Calculated properties

r2SCAN shifted to the HSE06 gap+SOC run on tetragonal Bi₂OSe₂ [P4/nmm, No. 129] finished: onset of direct absorption at 10 per μm = 1.02 eV
r2SCAN+rVV10 shifted to the HSE06 gap run on C12H8Br2CoN4 [Pnnm] finished: onset of direct absorption at 10 per μm = 3.28 eV
r2SCAN+rVV10 shifted to the HSE06 gap run on monoclinic K₂NpSnSe₄ [P2/m, No. 10] finished: onset of direct absorption at 10 per μm = 2.96 eV
r2SCAN+rVV10 shifted to the HSE06 gap run on triclinic US₄Cl [P1̄, No. 2] finished: onset of direct absorption at 10 per μm = 2.00 eV